IrRbTe2 (space group R-3m, no. 166) by r2SCAN+rVV10 → formation energy -0.61 eV/atom
Pt4CaSi4 (space group I422, no. 97) by DFT-PBE → formation energy -0.68 eV/atom
RhBa2O4 (space group I4/mmm, no. 139) by DFT-r2SCAN → formation energy -2.15 eV/atom
Be2LiBS4 (space group I-4, no. 82) by DFT-r2SCAN → formation energy -0.99 eV/atom